DFT results

Crystal & Functional & Remark & Energy of a form that breaks surface bonds, relative to the lowest intact form [eV] \\
\hline
4-atom Ru cluster on the β-Si3N4(10-10) surface terminated by 4.5 NH2 and 4.5 NH per nm² & r²SCAN+rVV10 & this method missed its lab check; reactions weren't searched for, so a lower one may exist & -0.28 \\